Computed values

r2SCAN predicts that Rb2NaErF6 (Fm-3m) has a static dielectric constant ε<sub>0</sub> of 9.7.

r2SCAN predicts that CaHAsO<sub>4</sub> (P1) has a static dielectric constant ε<sub>0</sub> of 8.8.

r²SCAN+D4 gives Bi<sub>3</sub>CdO<sub>5</sub>I (P2<sub>1</sub>) a static dielectric constant ε<sub>0</sub> of 19.9.

r²SCAN+rVV10 gives BaMgB2O5 (C2, monoclinic) a static dielectric constant ε<sub>0</sub> of 7.4.

r2SCAN gives lutetium pyrosilicate (Lu<sub>2</sub>Si<sub>2</sub>O<sub>7</sub>) (C2/m) a static dielectric constant ε<sub>0</sub> of 8.5.

r²SCAN+rVV10 predicts that BiBr<sub>2</sub>F (Immm) has a static dielectric constant ε<sub>0</sub> of 26.7.

r²SCAN+rVV10 gives stannous sulfate (SnSO<sub>4</sub>) (Pnma) a static dielectric constant ε<sub>0</sub> of 15.0.

HSE06 gives cesium iodate (CsIO<sub>3</sub>) (R3m) a static dielectric constant ε<sub>0</sub> of 6.8.